a-Se<sub>0.44</sub>Ge<sub>0.29</sub>As<sub>0.27</sub> / HSE (remark: a learned potential made the glass) / calculated energy gap excluding band tails: 1.85 eV
a-Se<sub>0.74</sub>Ge<sub>0.26</sub> / HSE (remark: a learned potential made the glass) / calculated energy gap excluding band tails: 2.37 eV